Task: estimate the DFT-r2SCAN result for Y diffusion via vacancies in niobium carbide in Fm-3m (substitutional on the Nb site, paired with V_Nb).
Answer: net Bader charge of the Y atom in the transition state 1.76 e, local magnetic moment on Y in the transition state 0 μ_B, saddle-point relaxation volume 12.4 Å³ and minimum Y-C distance at the transition state 2.31 Å

Q: What does DFT-r2SCAN give for the Hᵢ–Ge_{Y} center in cubic yttrium oxide in Ia-3 (charge state 0, at the Y site with 6 O neighbors at 2.28 Å)?
A: The Bader partial charge q on one yttrium atom lying 4.2 Å from the defect center is 2.20 e and the Bader partial charge q on one yttrium atom lying 4.6 Å from the defect center is 2.21 e.

Q: What does DFT-r2SCAN give for Y diffusion via vacancies in platinum dialuminide in Fm-3m (substitutional on the Al site, paired with V_Al)?
A: The net atomic charge of Y from Bader analysis, lowest-energy state is 1.76 e, the magnetic moment of Y in the lowest-energy state is 0 μ_B, the defect relaxation volume in the ground state is 6.7 Å³, the shortest Y–Pt interatomic distance in the most stable configuration is 2.67 Å and the shortest Y–Al interatomic distance in the most stable configuration is 3.13 Å.

Task: estimate the DFT-r2SCAN result for Y diffusion via vacancies in purple plague in Fm-3m (substitutional on the Al site, paired with V_Al).
Answer: net atomic charge of Y from Bader analysis, lowest-energy state 1.75 e, magnetic moment of Y in the lowest-energy state 0 μ_B, defect relaxation volume in the ground state 10.6 Å³, shortest Y–Au interatomic distance in the most stable configuration 2.72 Å and shortest Y–Al interatomic distance in the most stable configuration 3.18 Å